Calculated properties

1. α-cristobalite SiO2(101) surface with a single-silanol density of 4.9 nm⁻², reaction O-Hf(OMe)3* + H → O-Hf(OMe)2* + MeOH (ligand's removal by a hydrogen atom; following O-H* + Hf(OMe)4 → O-Hf(OMe)3* + MeOH; the grafted Hf is bonded to one O and one OH of the surface), 1.63 nm² cell: r2SCAN+rVV10 ΔZPE‡ (transition state minus adsorbed state) 0.02 eV, ZPE correction to the transition state energy, referenced to the separated reactants 0.10 eV, zero-point energy correction to the adsorption energy before reaction 0.08 eV, change in the reaction energy on including ZPE, for separated reactants going to separated products 0.24 eV